Calculated properties

compound & symmetry & method & remark & result \\
\hline
ZnCrAsO$_6$ & P4$_2$nm, #102 & r²SCAN+U & - & net magnetization 0.11 Bohr magnetons per atom \\
Mg7Si2O8(OH)6 & P63 & r2SCAN meta-GGA & - & d$_{NN}$(H–O) 0.97 Å; d$_{NN}$(Si–O) 1.62 Å; d$_{NN}$(Mg–O) 2.00 Å \\
Ti-W-Zn compound Ti$_5$WZn$_2$ & I4/mmm, #139 & r2SCAN meta-GGA & - & net magnetization 0.35 Bohr magnetons per atom \\
Ni$_9$In$_2$Sb (nickel indium antimonide) & P4/mmm, #123 & r2SCAN meta-GGA & metallic, and in good metals electrons carry most of the heat & ratio of bulk modulus to shear modulus 2.11; longitudinal sound velocity 5.48 km s⁻¹; sound velocity v$_T$ (shear mode) 2.96 km s⁻¹; average speed of sound 3.30 km s⁻¹; Debye temperature 422 K; theoretical minimum κ$_L$ 1.2 W/mK \\
CsAg3F6 & P1 & HSE06 hybrid DFT & - & highest Ag on-site moment magnitude within atom-centered spheres 0.58 Bohr magnetons; highest F on-site moment magnitude within atom-centered spheres 0.11 Bohr magnetons \\
SnVSe$_2$ (tin vanadium selenide) & P6$_3$/mmc, #194 & r2SCAN meta-GGA & - & principal component of the electric field gradient at the selenium site 3.46 ×10²¹ V/m²; EFG asymmetry (Se) 0.35 \\
SmMnTeO$_6$ & Cc, #9 & r²SCAN+U & - & density-of-states mass of conduction electrons 6.9 m_0; effective density of states at the conduction band edge at 300 K 4.6e+20 cm⁻³; spacing of the two lowest conduction bands in the spin channel of the CBM 0.00 eV; energy distance to the bottom of the conduction band of opposite spin 1.02 eV; hole effective mass m$_p$* 5.0 m_0; DOS effective mass m*$_{DOS}$ (holes) 3.2 m_0 \\
Ir$_2$Al$_8$Ge (iridium aluminum germanide) & C2/m, #12 & r2SCAN meta-GGA & - & free-carrier plasma energy without interband screening 4.18 eV; lowest bare plasma energy over all polarisations 3.78 eV; lowest plasmon frequency 18.55 eV; solar-weighted absorptance of an optically thick sample 45 %; light transmittance τ$_v$ of a 10 nm layer 14 %; hyperbolic bandwidth 0.00 eV \\
YSnOSe$_2$ & P4/nmm, #129 & r²SCAN+rVV10 & - & atomic volume 22.2 Å³/atom \\
BaMnZnP (barium manganese zinc phosphide) & P4/nmm, #129 & r²SCAN+rVV10 & - & DOS at the Fermi level 0.44 per eV per atom \\
C9H9CuIN3 & P-1 & r²SCAN+rVV10 & - & formation energy -0.02 eV atom⁻¹ \\
Ca-Mg-Zn compound CaMg$_3$Zn & P2$_1$/m, #11 & r2SCAN meta-GGA & metallic, and in good metals electrons carry most of the heat & ratio of bulk modulus to shear modulus 1.95; longitudinal sound velocity 4.97 km s⁻¹; sound velocity v$_T$ (shear mode) 2.75 km s⁻¹; average speed of sound 3.06 km s⁻¹; Debye temperature 314 K; theoretical minimum κ$_L$ 0.69 W/mK \\